DFT results

* Sr2AgGe2 (C2/m), neutral C interstitial, 30-atom cell: PBEsol largest shift of a host atom 0.538 Å
* rhombohedral Sb3Se2 (R-3m), neutral Sb_i, 35 atoms per supercell: r²SCAN+D3(BJ) largest shift of a host atom 0.645 Å
* triclinic CuPbAsO4 (P-1), neutral O_i, 28 atoms per supercell: r2SCAN largest shift of a host atom 0.719 Å
* trigonal CaTlSbCl6 (P312), neutral Sb_i, 27 atoms per supercell: r2SCAN largest shift of a host atom 1.350 Å
* rhombohedral V3FeGaSe8 (R3m), neutral v_Se (next to 1 Fe and 2 V), 26 atoms per supercell: r2SCAN (remark: doubtful: the cells may differ in a second way, such as a distortion that only some of them made, so their differences needn't come from the stated change) largest shift of a host atom 0.441 Å
* tetragonal Fe3RhCo2 (P4/mmm), neutral V_Rh, 24 atoms per supercell: r2SCAN largest shift of a host atom 0.088 Å
* tetragonal NbCuAl2 (P4/mmm), neutral N_i, 32 atoms per supercell: r2SCAN largest shift of a host atom 0.115 Å
* tetragonal ordered Hg0.2Zn0.8S (I-4), neutral H_i, 30 atoms per supercell: r2SCAN largest shift of a host atom 0.460 Å
* monoclinic Ba2MgB2S6 (C2/m), neutral Ba_i, 33 atoms per supercell: HSE06 largest shift of a host atom 1.857 Å
* triclinic Sr3PtSn3 (P-1), neutral N_i, 28 atoms per supercell: r2SCAN largest shift of a host atom 0.231 Å
* tetragonal La2Au4Ga3Si (P-4m2), neutral N_i, 30 atoms per supercell: r2SCAN largest shift of a host atom 0.368 Å
* Pb7S5SeTe (Imm2), neutral Se interstitial, 28-atom cell: r2SCAN (remark: doubtful: the cell may not be fully relaxed) largest shift of a host atom 1.323 Å
* rhombohedral Cu2Ni3Ge2 (R-3m), neutral C_i, 28 atoms per supercell: r2SCAN largest shift of a host atom 1.096 Å
* trigonal U3Ru2NiAl3 (P31m), neutral U_i, 27 atoms per supercell: PBEsol largest shift of a host atom 0.765 Å
* Ti2In2N (R-3m), neutral N interstitial, 35-atom cell: r2SCAN largest shift of a host atom 0.267 Å
* hexagonal NbPdGe (P-62m), neutral H_i, 27 atoms per supercell: r2SCAN largest shift of a host atom 0.117 Å
* orthorhombic ordered Li2MgSi0.5Ge0.5 (Cmm2), neutral F_i, 32 atoms per supercell: r2SCAN largest shift of a host atom 0.707 Å
* cubic ScPdZn4 (F-43m), neutral H_i, 24 atoms per supercell: r2SCAN largest shift of a host atom 0.284 Å
* monoclinic Ga2NAs (Cm), neutral V_Ga (next to 1 N), 32 atoms per supercell: r2SCAN largest shift of a host atom 0.645 Å
* orthorhombic YZr3N4 (Cmmm), neutral H_i, 32 atoms per supercell: r2SCAN largest shift of a host atom 0.155 Å
* TaNb2MoS8 (P-6m2), neutral Nb interstitial, 48-atom cell: r²SCAN+D3(BJ) largest shift of a host atom 0.134 Å
* orthorhombic In6NPSb4 (Pmm2), neutral V_In (next to 2 N), 24 atoms per supercell: r2SCAN largest shift of a host atom 0.588 Å
* edgarite (Nb3FeS6), neutral H_i, 40 atoms per supercell: r2SCAN largest shift of a host atom 0.053 Å
* trigonal Ba6GaSb2 (P31m), neutral H_i, 27 atoms per supercell: r2SCAN largest shift of a host atom 0.353 Å
* tetragonal MgY4Te5 (I4/m), neutral B_i, 30 atoms per supercell: r2SCAN largest shift of a host atom 1.391 Å
* ZrPdIn2 (P4/mmm), neutral In interstitial, 32-atom cell: r2SCAN largest shift of a host atom 1.222 Å
* ScGa4Al3N8 (Cm), neutral O interstitial, 32-atom cell: HSE06 largest shift of a host atom 0.688 Å
* rhombohedral tristrontium dibismuthide (R-3c), neutral H_i, 30 atoms per supercell: r2SCAN largest shift of a host atom 0.523 Å
* rhombohedral K8Na3Tl13 (R-3m), neutral K_i, 24 atoms per supercell: r2SCAN largest shift of a host atom 1.008 Å
* triclinic Nb5Mo5Si6 (P1), neutral N_i, 32 atoms per supercell: r2SCAN largest shift of a host atom 0.237 Å
* trigonal HfPdNiAl (P-3m1), neutral Al_i, 32 atoms per supercell: r2SCAN largest shift of a host atom 2.680 Å
* monoclinic CuMnSeTe (Cm), neutral Se_i, 32 atoms per supercell: PBEsol largest shift of a host atom 2.217 Å